First-principles data

DFT (PBEsol) predicts that V5PtC2 (Immm) has an average volume per atom of 11 Å³ per atom.
r²SCAN+SOC predicts that the (100) surface plane of MoPd2 intermetallic (Cmcm) (film 12.3 angstroms in thickness) has a workfunction of 5.0 eV.
HSE06@PBE predicts that the (001) surface plane of ordered Si0.5Ge0.5 (C2/m) (slab thickness 6.7 Å, H-passivated) (remark: doubtful: the cell's symmetry or starting geometry may have kept it from a lower structure) has a calculated direct band gap of 2.520 eV.
DFT (LDA) gives Te_Se in a sheet of cobalt selenide (CoSe) (1 of 18 replaced) a workfunction of 4.4 eV.
DFT (r2SCAN) predicts that the (110) surface plane of Y5AgIn4 intermetallic (P4/mmm) (film 10.0 angstroms in thickness) has an average nearest-neighbor distance of 3.167 Å, a film thickness (nucleus to nucleus) of 7.815 Å and a separation of the closest pair of atoms of 2.946 Å.
DFT (PBEsol) gives MgGaAlS3Se (Cm) a ΔHf of -1.0 eV atom⁻¹.
DFT (PBEsol) predicts that the (11-20) surface plane of strontium calcium zinc silicide (SrCaZn2Si2) (P-3m1) (film 8.4 angstroms in thickness) (remark: doubtful: this method may have relaxed the cell to another structure than the given one) has a density of states within about 0.2 eV of the Fermi energy of 0.145 states/eV per atom.
BEEF-vdW predicts that Cd_Sn in ScAgSn intermetallic (P6_3mc) (1 of 12 replaced) (remark: doubtful: it includes the strain energy of another functional's geometry) has an energy of substitution of 1.1 eV.
hybrid DFT (HSE06) gives P_Ge (site 3 of 10) in tin germanide (Sn2Ge5) (Cm) (1 of 30 replaced) a density of states within about 0.4 eV of the Fermi energy of 0.106 states/eV per atom.
hybrid DFT (HSE06) gives the (010) surface plane of beryllium zinc sulfide (BeZnS2) (Cm) (film 9.0 angstroms in thickness) an average nearest-neighbor distance of 2.128 Å, a film thickness (nucleus to nucleus) of 7.632 Å and a separation of the closest pair of atoms of 2.016 Å.
DFT (PBEsol) predicts that the (10-10) surface of CaIr2RhAl4 (R-3m) (4.9 Å film) has a surface energy γ of 1.7 J m-2.
DFT (PBEsol) gives the (010) surface of Ca2AlSi (Amm2) (11.1 Å film) (remark: doubtful: the smearing may have much effect on the result) a workfunction of 3.3 eV.
DFT (r2SCAN) gives BaMo3Te3 (P63/m) a ΔHf of -0.7 eV atom⁻¹.
hybrid DFT (HSE06) predicts that zirconium copper silicide (ZrCu2Si2) (I4/mmm) has a calculated energy gap of 0.0 eV.
hybrid DFT (HSE06) gives Si_In in palladium indium germanide (Pd5In2Ge) (Pbam) (1 of 8 replaced) a density of states within about 0.4 eV of the Fermi energy of 0.276 states/eV per atom.
MEAM (force field) gives Fe3Co2Ni intermetallic (P3m1) (remark: not the ground state) a lowest optical phonon frequency at Γ (imaginary shown as negative) of 61.31 1/cm.
PBEsol+SOC predicts that the (100) surface of MnFeAl (P4/nmm) (4.2 Å film) has a workfunction of 3.9 eV.
DFT (PBEsol) gives Ru_Y in B1 YN (25% Ru-doped) a net magnetic moment of the simulation cell (spin only) of 1 μB and a largest single-site spin moment (m_max) of 0.534 μB.
DFT (r2SCAN) predicts that the (10-10) surface plane of Ba2Pt3Zn6 intermetallic (P-62m) (film 6.8 angstroms in thickness) has a surface energy γ of 0.7 J m-2.
DFT (LDA) predicts that a neutral Cu interstitial in SnSi3 (Cm) (40-atom cell, Sn-rich) (remark: doubtful: it includes the strain energy of another functional's geometry) has an E_form of 0.9 eV.
DFT (r2SCAN) predicts that Va_B^0 in SrRh2B2N (I4/mmm) (30-site supercell, all Δμ = 0 relative to the elemental phases) has an E_form of 4.2 eV.
DFT (r2SCAN) gives the (11-20) surface plane of MgCd3Se3Te (P3m1) (film 8.7 angstroms in thickness) an ionisation energy of 5.9 eV.
DFT (PBEsol) predicts that potassium rubidium silver oxide (K2RbAg3O6) (P2/m) has an average volume per atom of 16 Å³ per atom.
hybrid DFT (HSE06) predicts that Sc4CuAuAg6 (I4mm) (remark: doubtful: it includes the strain energy of another functional's geometry) has an excess enthalpy over a mechanical mixture of P4mm Sc2AuAg3 and P4mm Sc2CuAg3 of -1.315 meV per atom.
EV93 gives the (001) surface plane of Ca2In2Bi3 intermetallic (C2/m) (film 10.5 angstroms in thickness) a workfunction of 3.5 eV.
DFT (LDA) predicts that the (10-10) surface of YAgAl4Ge2 (R-3m) (4.9 Å film) has a workfunction of 4.5 eV.
PET-OMat-S (machine-learned potential) gives the (100) surface of CdZnS2 (P-4m2) (17.7 Å film) a surface energy γ of 0.4 J m-2.
DFT (PBEsol) predicts that Pb4SSeTe2 (C2/m) has a ΔHf of -0.4 eV atom⁻¹.
vdW-DF2 predicts that Va_Sb^0 (site 4 of 4) in Ga5AlAs2Sb4 (Cm) (36-site supercell, all Δμ = 0 relative to the elemental phases) (remark: doubtful: it includes the strain energy of another functional's geometry) has an E_form of 0.7 eV.
DFT (r2SCAN) gives Si_Ge in manganese cobalt germanide (MnCo2Ge) (P4/mmm) (12.5% Si-doped) a density of states within about 0.4 eV of the Fermi energy of 0.419 states/eV per atom, a spin polarization near the Fermi level of 48.59 %, a net magnetic moment of the simulation cell (spin only) of 40 μB and a largest single-site spin moment (m_max) of 3.253 μB.
AM05 predicts that Si13C (Imm2) has a Hill shear modulus of 64.57 GPa, a Hill Young's modulus EH of 158.0 GPa, a Poisson's ratio (Hill) of 0.224 and an empirical Vickers hardness estimate of 9.750 GPa.
hybrid DFT (HSE06) predicts that Va_Te^0 (next to 3 Ni and 1 Ti) in titanium nickel telluride (TiNi2Te3) (P2_1/m) (24-site supercell, all Δμ = 0 relative to the elemental phases) (remark: doubtful: it includes the strain energy of another functional's geometry) has an E_form of 2.4 eV.